transition-state theory on RPBE//r2SCAN+rVV10 predicts that the reaction C3H8(g) → CH(CH3)2* + H* (dissociative adsorption; CH(CH3)2 goes to the Al adatom and H to the N rest atom) at an adatom and the nearest rest atom (bare Al and bare N) on Al-adatom-stabilized clean AlN(000-1)-(2×2) surface (1.00 nm² surface cell) (remark: r2SCAN+rVV10 missed its lab check on barriers) has a log10(rate/s⁻¹) per free site from the gas at 1 Torr, 1100 °C of -2.6, a log10(rate/s⁻¹) per free site from the gas at 1 Torr, 1350 °C of -1.8 and a log10(rate/s⁻¹) per free site from the gas at 1 Torr, 1600 °C of -1.2.

transition-state theory on r2SCAN+rVV10 predicts that the ligand transfer F* + SiFCl3 → Cl* + SiF2Cl2, which hands Cl to a top Li atom (originally bonded to 5 F) on LiF (100) (1.18 nm² surface cell) (remark: this method missed its lab check on barriers; a lower path may exist; the saddle may be that of another motion) has a log10(rate/s⁻¹) per free site, from the gas at 1 Torr and 150 °C of -5.4, a log10(rate/s⁻¹) per free site, from the gas at 1 Torr and 250 °C of -4.2, a log10(rate/s⁻¹) per free site, from the gas at 1 Torr and 350 °C of -3.4, a log10 of the rate constant (s⁻¹) from the adsorbed state at 150 °C of 1.5, a log10 of the rate constant (s⁻¹) from the adsorbed state at 250 °C of 3.5 and a log10 of the rate constant (s⁻¹) from the adsorbed state at 350 °C of 4.8.

transition-state theory on HSE06-D3(BJ)//r2SCAN+rVV10 with a CCSD(T) cluster correction gives the etch step (*O)3Si(NH2) + HCl(g) → (*O)3SiCl + NH3(g) (HCl replacing NH2) on hydroxylated α-cristobalite SiO2(101) (4.9 OH/nm², single silanols) (1.63 nm² surface cell) (remark: r2SCAN+rVV10 missed its lab check on barriers; a higher saddle may lie on the way; the saddle covers only a later part of the step) a log10(r/s⁻¹) for barrier crossing per vacant site from the gas at 1 Torr and 25 °C of -0.1, a log10(r/s⁻¹) for barrier crossing per vacant site from the gas at 1 Torr and 250 °C of 1.1, a log10(r/s⁻¹) for barrier crossing per vacant site from the gas at 1 Torr and 600 °C of 1.8, a log10 of the rate constant in s⁻¹ for reaction from the adsorbed state at 25 °C of 1.4, a log10 of the rate constant in s⁻¹ for reaction from the adsorbed state at 250 °C of 6.6 and a log10 of the rate constant in s⁻¹ for reaction from the adsorbed state at 600 °C of 9.4.

transition-state theory on r2SCAN+rVV10 gives the etch step (*N)2(*NH)Ge(NH2) + HCl(g) → (*N)2(*NH)GeCl + NH3(g) (HCl replacing NH2; Ge in place of the reacting Si atom) on β-Si3N4(0001) with NH2 and NH coverages of 6.0 and 6.0 nm⁻² (1.50 nm² surface cell) (remark: this method missed its lab check on barriers; a higher saddle may lie on the way; the saddle covers only a later part of the step) a log10(r/s⁻¹) for barrier crossing per vacant site from the gas at 1 Torr and 250 °C of -0.6 and a log10(r/s⁻¹) for barrier crossing per vacant site from the gas at 1 Torr and 600 °C of 0.8.

transition-state theory on r2SCAN+rVV10 predicts that the reaction O-H* + TiCl4 → O-TiCl3* + HCl (first ligand exchange) on Ge(100)-(2×1) with 0.5 ML OH and 0.5 ML H, one of each per dimer, every OH on the same side of the dimer row (1.28 nm² surface cell) (remark: this method missed its lab check on barriers) has a log10(rate/s⁻¹) per free site from the gas at 1 Torr, 400 °C of 4.4, a log10 of the rate constant in s⁻¹ from the adsorbed state at 100 °C of 4.3, a log10 of the rate constant in s⁻¹ from the adsorbed state at 200 °C of 6.0, a log10 of the rate constant in s⁻¹ from the adsorbed state at 300 °C of 7.2 and a log10 of the rate constant in s⁻¹ from the adsorbed state at 400 °C of 8.0.

transition-state theory on r2SCAN+rVV10 predicts that the reaction AsH3(g) + Cl* → AsH2* + HCl(g) (exchange with a surface group; the molecule's H atom bonds to the surface group's Cl atom, and the rest of the molecule stays on the surface) at a surface Ga atom on otherwise bare GaAs(001)-c(4×4)α surface (one neighbouring As carries H, the dimer sits mid-block, 1.28 nm² cell) (remark: not checked against measurements; a lower path may exist; the barrier may be largely the molecule's release from another site) has a log10(rate/s⁻¹) per free site from the gas at 1 Torr, 400 °C of -3.4, a log10(rate/s⁻¹) per free site from the gas at 1 Torr, 550 °C of -2.1, a log10(rate/s⁻¹) per free site from the gas at 1 Torr, 700 °C of -1.2, a log10 of the rate constant in s⁻¹ from the adsorbed state at 400 °C of 2.2, a log10 of the rate constant in s⁻¹ from the adsorbed state at 550 °C of 4.2 and a log10 of the rate constant in s⁻¹ from the adsorbed state at 700 °C of 5.6.

transition-state theory on HSE06-D3(BJ)//r2SCAN+rVV10 with a ωB97M-V cluster correction predicts that the etch step H(g) → H (on the site's neighbour Si), with none of the surface's bonds parted (the first reaction of H• near the Si-Si back bond of (*Si)2SiCl2; once the site has reacted with 1 Cl2) on Si0.5Ge0.5(100)-(2×1), with one Cl on each dimer atom (near the site: one Si that starts bonded to Si at 2.33, Si at 2.35, Si at 2.35 and Ge at 2.41 Å, 1.22 nm² cell) (remark: r2SCAN+rVV10 missed its lab check on barriers; another bond may react more easily; includes the strain of a crowded layer; one random arrangement of the alloy; semilocal DFT tends to lower or remove radicals' barriers; the saddle may be that of another motion) has a log10(r/s⁻¹) for barrier crossing per vacant site from the gas at 1 Torr and 25 °C of 2.2, a log10(r/s⁻¹) for barrier crossing per vacant site from the gas at 1 Torr and 250 °C of 3.5 and a log10(r/s⁻¹) for barrier crossing per vacant site from the gas at 1 Torr and 600 °C of 4.2.

transition-state theory on r2SCAN+rVV10 gives the reaction H(g) + F* → HF(g) (abstraction by a radical) at a surface C atom on diamond (110) (H-terminated apart from the reacting site) (neighbouring C site occupied by H, cell area 1.07 nm²) (remark: this method missed its lab check on barriers) a log10(rate/s⁻¹) per free site from the gas at 1 Torr, 700 °C of 2.7, a log10(rate/s⁻¹) per free site from the gas at 1 Torr, 900 °C of 3.3 and a log10(rate/s⁻¹) per free site from the gas at 1 Torr, 1100 °C of 3.7.

transition-state theory on r2SCAN+rVV10 gives the reaction H2 → H* + H* (dissociative adsorption) on monoclinic HfO2(-111), bare (1.31 nm² supercell) (remark: this method missed its lab check on barriers) a log10(r/s⁻¹) per free site from the gas at 1 Torr and 100 °C of -3.6, a log10(r/s⁻¹) per free site from the gas at 1 Torr and 200 °C of -2.1, a log10(r/s⁻¹) per free site from the gas at 1 Torr and 300 °C of -1.2, a log10(r/s⁻¹) per free site from the gas at 1 Torr and 400 °C of -0.5 and a log10 of the rate constant (s⁻¹) for reaction from the adsorbed state at 100 °C of 2.5.

transition-state theory on RPBE//r2SCAN+rVV10 gives the etch step Cl2(g) → Cl (held as an anion, near the surface but with no covalent bond to it) + Cl (on the site's own Si and its neighbour Si), with the surface's Si-Si parted (the first reaction of Cl2 near the Si-Ge back bond of (*Ge)(*Si)(*SiCl)SiCl; Ge in place of one of the site's Si neighbours) on Si(100)-(2×1), with one Cl on each dimer atom (1.18 nm² cell) (remark: r2SCAN+rVV10 missed its lab check on barriers; another bond may react more easily) a log10(r/s⁻¹) for barrier crossing per vacant site from the gas at 1 Torr and 25 °C of -20.1, a log10(r/s⁻¹) for barrier crossing per vacant site from the gas at 1 Torr and 250 °C of -10.4 and a log10(r/s⁻¹) for barrier crossing per vacant site from the gas at 1 Torr and 600 °C of -5.1.

transition-state theory on HSE06-D3(BJ)//r2SCAN+rVV10 predicts that the reaction C3H8(g) → CH(CH3)2* + H* (dissociative adsorption; CH(CH3)2 goes to the In atom and H to the N atom) at two top atoms that face each other across a trough (bare In and bare N) on InN(10-10) surface without adsorbates (1.61 nm² surface cell) (remark: r2SCAN+rVV10 missed its lab check on barriers) has a log10(rate/s⁻¹) per free site from the gas at 1 Torr, 400 °C of -0.3, a log10(rate/s⁻¹) per free site from the gas at 1 Torr, 550 °C of 0.1, a log10(rate/s⁻¹) per free site from the gas at 1 Torr, 700 °C of 0.4, a log10 of the rate constant in s⁻¹ from the adsorbed state at 400 °C of 6.8, a log10 of the rate constant in s⁻¹ from the adsorbed state at 550 °C of 7.8 and a log10 of the rate constant in s⁻¹ from the adsorbed state at 700 °C of 8.4.

transition-state theory on r2SCAN+rVV10 predicts that the reaction H2(g) + Cl* → H* + HCl(g) (exchange with a surface group; the molecule's H atom bonds to the surface group's Cl atom, and the rest of the molecule stays on the surface) at a surface In atom on otherwise adsorbate-free InAs(110) surface (neighbouring As site occupied by H, cell area 1.57 nm²) (remark: not checked against measurements; a lower path may exist) has a log10(rate/s⁻¹) per free site from the gas at 1 Torr, 400 °C of -7.9, a log10(rate/s⁻¹) per free site from the gas at 1 Torr, 550 °C of -5.7 and a log10(rate/s⁻¹) per free site from the gas at 1 Torr, 700 °C of -4.2.